Calculated properties

[EAM (force field)] TaCo2 [C2/m]: compression modulus = 212 GPa
[MACE-MPA-0 (machine-learned potential)] Mn4ZnGaC2 [No. 187]: compression modulus = 121 GPa
[PET-MAD-S 1.6 (machine-learned potential)] Zn2HgSe2Te [No. 8]: compression modulus = 51 GPa
[DFT-PBEsol] MgCdCu3Al [No. 186]: compression modulus = 108 GPa
[SevenNet-l3i5 (machine-learned potential)] Ta2MnPt9 [P4/mmm], on the lattice of Zr2MnPt9: compression modulus = 199 GPa
[MACE-MPA-0 (machine-learned potential)] TiGeO4 [I-4], on the lattice of SiGeO4: compression modulus = 28 GPa
[DFT-r2SCAN] Nb2Ti3V4 [P-3m1]: compression modulus = 151 GPa
[PET-MAD-S 1.6 (machine-learned potential)] ordered Al0.8Ga0.2Sb [No. 82]: compression modulus = 50 GPa
[DFT-PBEsol] AuCd2AlTe4 [No. 121], on the lattice of AgCd2AlTe4: compression modulus = 46 GPa
[DFT-r2SCAN] cubic ReO3 [Pm-3m]: compression modulus = 259 GPa [measured: bulk modulus 200 GPa (isothermal, linear PV fit)]
[SevenNet-l3i5 (machine-learned potential)] Ag7Cu [I4/mmm]: compression modulus = 98 GPa
[DFT-PBEsol] Mo2RhCo [No. 123]: compression modulus = 289 GPa